First-principles data

| crystal | space group | system | method | remark | result |
|---|---|---|---|---|---|
| Fe + Ga system (two neutral atoms in free space) | - | most stable electronic state found, E = 0 for the dissociated atoms | scalar-relativistic Hartree-Fock | not checked against measurements | energy relative to the separated atoms at R = 2 Å 2.116 eV; energy relative to the separated atoms at R = 2.2 Å 0.827 eV |
| the gas-phase dissociative ionization e⁻ + InH2Br → InHBr + H⁺ + 2 e⁻ | - | - | CCSD(T)//ωB97X-D3(BJ) | not checked against measurements | 0 K thermochemical limit for the reaction 16.51 eV |
| a parallel bilayer of WS2 in AbA AbA stacking | - | at -1% biaxial strain, sites lettered from the bottom, anions in capitals | LDA | not checked against measurements | total energy referenced to the AbA BcB-stacked structure 61.00 meV per unit cell; van der Waals gap (distance between facing atomic planes) 3.673 Å |
| Ti-terminated rock-salt TiN(111) / L12 Al3Sc(111) junction | - | layers bottom-up, 4:1 surface cells, max. strain 1.8%, close-packed directions parallel | r2SCAN + Landauer transport | this method missed its lab check on sharp joins of pure metals; an idealized interface | RA product 3.35 fΩ m²; average electron reflection probability R from the lower TiN side 83.7 %; mean reflection probability, electrons incident from upper Al3Sc 60.7 %; specific Landauer conductance (per unit area) 0.2155 ×10¹⁵ S/m² |
| amorphous In-Zn oxide (In:Zn = 5:1) | - | O atom (bonded to 4 In at 2.16 to 2.32 Å) (the lower in coupling of 2 such), defect-free, quenched sample 2 | r²SCAN | such values missed their lab check; a learned potential made the glass | oxygen-17 quadrupolar coupling C_Q -3.01 MHz; electric field gradient asymmetry parameter 0.37 |
| pseudomorphic Os on Pt(100) | - | - | r2SCAN+rVV10 | - | coherency strain relative to fcc (100) with the same volume per atom (tensile positive) 2.8 % |
| ZnO (space group P63mc) with 1.39% Sb occupancy of the Zn sites (5.9×10²⁰ Sb atoms per cm³) | - | non-SOC calculation, ordered array of charge-neutral dopants, undoped r2SCAN cell parameters, dopant point group 3m | r²SCAN | not checked against measurements; another form is close in energy, and other methods may prefer it | band velocity renormalization v/v_undoped at the Fermi surface (corrected for Brillouin-zone folding) 0.93; spectral weight of the unfolded band at the Fermi surface 85 %; fraction of the band's weight on antimony at the Fermi surface 3.1 %; replaced-atom character of the undoped band at the Fermi surface 0.6 % |
| WC | P-6m2, #187 | Ru diffusion via vacancies, substituting for W, as a complex with a vacant W site | optB86b-vdW on r2SCAN geometries | not checked against measurements; activation energies built on it missed their lab check | activation energy for migration within the (001) plane 4.17 eV; upper limit on the migration energy for diffusion in all three dimensions 4.19 eV; peak energy of the highest impurity–vacancy exchange step, measured from the most strongly bound impurity–vacancy pair 4.17 eV |
| VBr3 | R-3, #148 | - | r2SCAN+rVV10//rev-vdW-DF2 | not checked against measurements; open d shells are described poorly without a U | free energy of formation at 200 °C from solid vanadium and Br2 gas at 1 bar, with harmonic phonons -1.100 eV atom⁻¹; free energy of formation at 300 °C from solid vanadium and Br2 gas at 1 bar, with harmonic phonons -1.041 eV atom⁻¹; free energy of formation at 400 °C from solid vanadium and Br2 gas at 1 bar, with harmonic phonons -0.983 eV atom⁻¹ |
| one In atom filling a single Co vacancy 4.1 Å beneath the Al/Co-terminated (110) facet of CoAl | - | - | RPBE on rescaled rev-vdW-DF2 geometries | the same calculation in rev-vdW-DF2 missed its lab check on pure metals | In-for-Co substitutional energy with μ(In) = E(InH3, gas) − (3/2)E(H2, gas) and μ(Co) = E(FM bulk Co) per atom 1.83 eV |
| N at the Σ9 (114)[1-10] symmetric tilt grain boundary in bcc Mo | - | interstitial, 2.37 solute atoms per nm² | r²SCAN | - | d_min(N-Mo) 2.16 Å; Bader charge of the N solute -1.51 e; increase in normal expansion over the pure, solute-free grain boundary 0.09 Å |
| the reaction SiF3CH3* → CH3* + SiF3* on Si-terminated tetragonal WSi2(112) | - | - | RPBE//rev-vdW-DF2 | not checked against measurements | reaction energy relative to isolated adsorbed species, without coadsorbate interactions -0.89 eV |
| Si2N2O | Cmc21 | C on N's site, in its lowest form at each charge | HSE | the supercell may bias an open shell's anisotropy; not checked against measurements | CTL (0/-1) referenced to the valence band edge, cell volume changed hydrostatically by -1.5% 2.693 eV; CTL (0/-1) referenced to the valence band edge, cell volume changed hydrostatically by +1.5% 2.640 eV; ε(0/-1) − E_VBM at -2% biaxial (001) strain 2.783 eV; ε(0/-1) − E_VBM at +2% biaxial (001) strain 2.610 eV; Fermi level above EV at which the stable charge state changes between 0 and -1, at -1% strain under uniaxial stress along [100] 2.688 eV; Fermi level above EV at which the stable charge state changes between 0 and -1, at +1% strain under uniaxial stress along [100] 2.637 eV |
| monoclinic ZrO2 | P21/c, #14 | O-site C (CO), charge -1, spin 1/2, on the O site with 4 Zr at a mean 2.21 Å, about C1 symmetry, nucleus: Zr with 6 O at 2.05 to 2.31 Å and 1 C at 2.28 Å, 2.28 Å from the atom with the most spin | DD-PBE0 on HSE06 geometries | this charge is never the stable one | ⁹¹Zr quadrupole coupling constant CQ -21.8 MHz; integrated spin magnetization in the atom's Voronoi volume 0.092 electrons |
| amorphous Si3N4 with 4.3 NH2 and 4.3 NH per 100 Å² of surface | - | MoO2Cl2 adsorbed on a full inhibitor layer of methanesulfonic acid (bound by MeSO3H + NH2* → CH3SO3* + NH3; 3.4 per nm²), less one molecule per cell,, supercell area 1.16 nm², p_gas = 10 Pa | transition-state theory on ωB97M-V//r2SCAN+rVV10 | not checked against measurements; one patch of a glass that a learned potential made; the slab has a lower form; with estimated vibrations | base-10 logarithm of the equilibrium fractional coverage of the intact adsorbate at 400 °C, without reactions -6.0 |
| non-crystalline SiO2 with 4.1 surface OH groups per square nanometer | - | RuO4 adsorbed on a full inhibitor layer of benzotriazole (bound by benzotriazole + OH* → C6H4N3* + H2O; 2.1 per nm²), less one molecule per cell,, cell footprint 1.45 nm² | transition-state theory on HSE06-D3(BJ)//r2SCAN+rVV10 | not checked against measurements; one patch of a glass that a learned potential made; the reference layer relaxed to a lower form; the slab has a lower form; with estimated vibrations | Arrhenius Ea for molecular desorption at 250 °C 0.42 eV; log10 of the molecular desorption rate constant in s⁻¹ at 150 °C 10.3; log10 of the molecular desorption rate constant in s⁻¹ at 250 °C 11.3; log10 of the molecular desorption rate constant in s⁻¹ at 350 °C 12.0 |